Simulation summary

crystal  system  functional  Si(central)–C(leaving) Wiberg index  central Si atomic charge (IAO) [e]  leaving C atom charge (IAO) [e]
first intermediate in the aqueous cleavage of the Si-C bond of SiF3-CH=CH2 (a cluster model of a low-k film, as made or after a plasma) by HF2⁻  3 further explicit waters, etchant at 1 mol/L, associative path; at this point: adduct  ωB97M-V/SMD//B3LYP-D4  0.76  1.94  -0.62
second transition state in the aqueous cleavage of the Si-C bond of Si(OH)2F-CH2SiH3 (a cluster model of SiC or SiCO) by HF with H3O⁺  3 further explicit waters, etchant at 1 mol/L, its parts already together, associative path; at this point: Si-C breaks and H transfer  ωB97M-V/SMD//B3LYP-D4  0.49  1.91  -1.09
second transition state in the aqueous cleavage of the Si-C bond of Si(OH)2F-CH2SiH3 (a cluster model of SiC or SiCO) by H3PO4  3 further explicit waters, etchant at 1 mol/L, associative path; at this point: Si-C breaks and 2 H transfers  ωB97M-V/SMD//B3LYP-D4  0.53  1.88  -1.12
the first transition state in the aqueous cleavage of the Si-C bond of Si(OH)3-CH3 (a cluster model of a low-k organosilicate) by acid hydrolysis with H3O⁺  1 further explicit water, etchant at 1 mol/L, dissociative path; at this point: Si-C breaks and H transfer  ωB97M-V/SMD//B3LYP-D4  0.47  1.94  -0.93
the intermediate in the aqueous oxidation of the Si-C bond of Si(OH)F2-CH2SiH3 (a cluster model of SiC or SiCO) by HO2⁻  3 further explicit waters, etchant at 1 mol/L, multistep oxidation; at this point: adduct  ωB97M-V/SMD//B3LYP-D4  0.72  1.86  -1.12